First-principles data

Within HSE06, the (1 0 1) surface plane of Sr₃Al₂O₆ (tristrontium aluminate) (I4/mmm, no. 139) (3.7 Å film) is found to have a computed VBM–CBM gap of 3.98 eV. Measurements on bulk Sr3Al2O6 (Pa-3) find a band gap of 6.3 eV. Within HSE12s, the (1 0 0) surface plane of Sr₂HfTe₄ (Pbam, no. 55) (8.2 Å film) is found to have a computed VBM–CBM gap of 1.64 eV. The (1 1 0) surface plane of PbZrF₆ (lead hexafluorozirconate) (Cmme, no. 67) (15.6 Å film) was studied in sX-LDA, where its computed VBM–CBM gap equals 6.62 eV. Within r2SCAN, MnCo₅ (P4/mmm, no. 123) is found to have a computed VBM–CBM gap of 0.00 eV.